Computed values

r2SCAN meta-GGA gives orthorhombic Ru2CuAl3 (Cmmm) (at a pressure of 5 GPa) a lattice parameter a of 4.092 Å, a b-axis length of 12.38 Å, a lattice parameter c of 3.028 Å, a mass density of 7.503 g/cm3, an average nearest-neighbor distance of 2.517 Å and a minimum first-shell distance around Al of 2.485 Å.

r2SCAN meta-GGA predicts that InAl2N3 (P-3m1) (at 6 GPa) has a lattice parameter a of 2.977 Å, a lattice parameter c of 7.398 Å, a mass density of 6.165 g/cm3, an average nearest-neighbor distance of 2.079 Å, a minimum first-shell distance around N of 2.039 Å and a longest N–neighbour distance in the first coordination sphere of 2.251 Å.

r2SCAN meta-GGA predicts that tetragonal Ti3Zn2Ga (P4/mmm) (biaxial ε_∥ = +1.5%, (001) plane) has a lattice parameter a of 2.856 Å, a lattice parameter c of 11.31 Å, a mass density of 6.192 g/cm3, an average nearest-neighbor distance of 2.760 Å, a minimum first-shell distance around Ti of 2.750 Å and a longest Ti–neighbour distance in the first coordination sphere of 2.856 Å.

r2SCAN meta-GGA predicts that cubic Ba3MgO (Pm-3m) has a lattice parameter a of 5.594 Å, a mass density of 4.291 g/cm3 and an average nearest-neighbor distance of 3.029 Å.

DFT (PBEsol) gives Mg2BC2 (I4/mmm) a lattice parameter a of 3.234 Å, a lattice parameter c of 10.93 Å, a mass density of 2.425 g/cm3 and an average nearest-neighbor distance of 1.772 Å.

Experiment gives unstrained ZrN (fcc, Fm-3m) a density of 7.09 g/cm³. r2SCAN meta-GGA gives hexagonal ZrN (P-62m) (biaxial ε_∥ = -1.2%, (0001) plane) a lattice parameter a of 5.409 Å, a lattice parameter c of 3.068 Å, a mass density of 6.742 g/cm3, an average nearest-neighbor distance of 2.209 Å, a minimum first-shell distance around Zr of 2.188 Å and a longest Zr–neighbour distance in the first coordination sphere of 2.249 Å.

r2SCAN meta-GGA predicts that rhombohedral Pt3Cu2 (R-3m) (at a pressure of 4 GPa) has a lattice parameter a of 2.703 Å, a lattice parameter c of 32.55 Å, a mass density of 17.23 g/cm3, an average nearest-neighbor distance of 2.618 Å, a minimum first-shell distance around Cu of 2.614 Å and a longest Cu–neighbour distance in the first coordination sphere of 2.703 Å.

r2SCAN meta-GGA predicts that orthorhombic Sn4PbS2Se3 (Imm2) (at a pressure of 1 GPa) has a lattice parameter a of 4.177 Å, a b-axis length of 5.946 Å, a lattice parameter c of 21.23 Å, a mass density of 6.191 g/cm3, an average nearest-neighbor distance of 2.851 Å and a minimum first-shell distance around Pb of 2.949 Å.

r2SCAN meta-GGA gives rhombohedral SrPbTe2 (R-3m) a lattice parameter a of 4.687 Å, a lattice parameter c of 23.04 Å, a mass density of 6.250 g/cm3 and an average nearest-neighbor distance of 3.307 Å.

r2SCAN+D3(BJ) predicts that Zr2SnS5Se (P3m1) has a lattice parameter a of 3.687 Å, a lattice parameter c of 17.77 Å, a mass density of 4.291 g/cm3, an average nearest-neighbor distance of 2.580 Å, a minimum first-shell distance around Se of 2.683 Å and a longest Se–neighbour distance in the first coordination sphere of 2.683 Å.

r2SCAN meta-GGA predicts that tetragonal LaPtGe3 (I4mm) (uniaxial strain ε = -1.5% along [001]) has a lattice parameter a of 4.559 Å, a lattice parameter c of 9.708 Å, a mass density of 9.084 g/cm3, an average nearest-neighbor distance of 2.635 Å, a minimum first-shell distance around Ge of 2.453 Å and a longest Ge–neighbour distance in the first coordination sphere of 2.661 Å.

r2SCAN meta-GGA predicts that monoclinic VIr (C2/m) has a lattice parameter a of 3.874 Å, a b-axis length of 3.872 Å, a lattice parameter c of 3.638 Å, a mass density of 14.80 g/cm3, an average nearest-neighbor distance of 2.656 Å and a mean Ir–neighbor distance (12 nearest neighbors) of 2.684 Å.